Calculated properties

1. MoTiCN (#157): HSE06 (remark: doubtful: it includes the strain energy of another functional's geometry) formation energy -0.5 eV/atom
2. InGa2Al2N5 (Imm2): PBEsol volume 12 Å³/atom
3. NaHS (P21/m), on the lattice of NaHSe: AM05 theoretical band gap 2.8 eV
4. CdCa2Te3 (#164): LDA elastic Debye temperature 234.6 K
5. RuTaZr (#107): PBEsol elastic constant C13 142.2 GPa, elastic constant C33 270.1 GPa, elastic constant C44 99.48 GPa, Drude plasma energy (mean over directions) 4.668 eV, Drude plasma energy (in the basal plane) 5.110 eV, Drude plasma energy (along c) 3.623 eV
6. Ti3Ca2O8 (#12), pressure: 15 GPa: PBEsol static dielectric constant 25
7. HgNi2FeN (#123): PBEsol shear modulus (Hill average) 79.81 GPa, Young's modulus (Hill average) 212.1 GPa, elastic constant C11 312.6 GPa, elastic constant C12 150.2 GPa, elastic constant C13 144.7 GPa, elastic constant C33 356.8 GPa
8. SnSi3C6 (#8), pressure: 10 GPa: HSE06 volume 10 Å³/atom
9. HgCdSeTe (#6), -0.8% axial strain in the [001] direction: MACE-MPA-0 (machine-learned potential) volume 34 Å³/atom
10. Ag4O3 (I41/amd), on the lattice of Cu4O3: WC theoretical band gap 0.0 eV
11. NiBaCl6 (#166): r2SCAN volume 25 Å³/atom
12. Li3SbSe4 (I-42m): PET-OMat-S+D3(BJ) (machine-learned potential) volume 24 Å³/atom
13. MoRu2Ni (P-6m2), at 3 GPa: PBEsol volume 13 Å³/atom
14. YLa3Ba3O9 (#146): r2SCAN mean electronic relative permittivity 3.941, long-wavelength refractive index (mean over directions) 1.985, birefringence (extraordinary less ordinary index) 0.002
15. NiCoRu2Y8 (#89): HSE06 theoretical band gap 0.0 eV
16. Mo3Al2 (P4/mbm): HISS+SOC density of states within about 0.2 eV of the Fermi level 0.560 states/eV per atom
17. HfBa2Se4 (#139): OFR2 hole mass (harmonic mean over directions) 0.764 m_e
18. Zn2CuMgSe4 (#121): r2SCAN volume 23 Å³/atom
19. ZnHgSe2 (Cm): vdW-DF3-opt1 volume 25 Å³/atom
20. GaGeSb2 (#166): PET-OMat-S (machine-learned potential) volume 25 Å³/atom
21. BaMg3La2 (P4/mmm), -4.5% uniaxial strain along [110]: PBEsol lowest optical phonon at the zone centre (negative if imaginary) 58.07 cm⁻¹
22. CrVB2 (#38): optB86b-vdW theoretical band gap 0.0 eV
23. LiSrSb (#187): AM05 lowest optical phonon at the zone centre (negative if imaginary) 84.97 cm⁻¹
24. Li2SiSe3 (Imm2): r2SCAN-L hole mass (harmonic mean over directions) 0.938 m_e
25. Mg3HgSe3Te (#156): SOGGA (remark: without LO-TO splitting) highest zone-center phonon 284 cm-1
26. RuInNaH6 (#149): HSE06 lowest optical phonon at the zone centre (negative if imaginary) 106.3 cm⁻¹
27. Al4P3Bi (#160): optB88-vdW volume 23 Å³/atom
28. Pd2MgCa2 (#71), under biaxial strain of +0.8% in the (001) plane: LDA volume 21 Å³/atom
29. Ag5Ba (#216): PBEsol formation energy -0.1 eV/atom
30. SnPb3O8 (Pm): HSE06 theoretical band gap 0.8 eV
31. Sn2CdI6 (#12), -0.5% axial strain in the [100] direction: r2SCAN+rVV10 volume 39 Å³/atom
32. HgCd3STe3 (#156): HSE06 theoretical band gap 0.6 eV